Computed values

Compound & Symmetry & System & Theory & Remark & Result \\
\hline
bare (10-10) surface of GaN & - & ordered monolayer of the amine C12H27N (R-NH2 → RNH2*, R = dodecyl), 4.06 molecules/nm², 2 per cell & optB88-vdW on rev-vdW-DF2 geometries & this kind of calculation missed its lab check; such changes were mostly too negative; protons moved, so the layer isn't quite the equation's product & change in work function on coating (the step in the vacuum level, with no band bending) -1.83 eV \\
hydroxylated wurtzite ZnO(0001) (5.6 bridging OH/nm²) & - & surface O atom (bonded to 2 H and Zn; donating an H bond to Cl, donating an H bond to O; 0.7 Å above the adsorbate-free surface's top heavy atom) beside reacted SiHCl3 (split into Cl2HSi (on O) and Cl (on Zn)), surface concentration Γ = 0.92 nm⁻² & r2SCAN ΔSCF on r2SCAN+rVV10 geometries & its lab check passed, but had no case like this; the slab has an unscreened polarization field; other products may be lower & final-state (screening) part of the O 1s shift (relative to the substrate's own line) 1.84 eV \\
tantalum nitride & P-6m2, No. 187 & freestanding 1.3-nm-thick (0001)-oriented thin film, conduction along [1-100] at 300 K, ordered array of 6.7 nitrogen adatoms per nm² on the upper face of 9 atomic layers ending in tantalum on both sides & PBEsol on rescaled r2SCAN geometries & not checked against measurements; a slightly lower magnetic state may exist & ballistic conductance per width (Fermi level shifted by -0.2 eV) 8.52 G₀/nm; ballistic conductance per width (Fermi level shifted by -0.1 eV) 8.07 G₀/nm; ballistic conductance per width (Fermi level shifted by +0.1 eV) 6.50 G₀/nm; ballistic conductance per width (Fermi level shifted by +0.2 eV) 6.15 G₀/nm \\
OH-terminated MgO(111) with a bridging OH density of 13.1 nm⁻² & - & W atom (in F5W; bonded to 5 F, and to O of the surface) of reacted WF6 (split into F5OW (with O from the slab, with no bond to the surface) and F (on Mg)), surface concentration Γ = 1.09 nm⁻² & r2SCAN on r2SCAN+rVV10 geometries & other products may be lower; less sure, as electrons probably drifted into a level that the hole pulls down & Bader charge of W (with the core hole, counting its charge) 3.16 e; adsorbate's gain of Bader electrons with the core hole (which overstates the charge transfer) 0.39 \\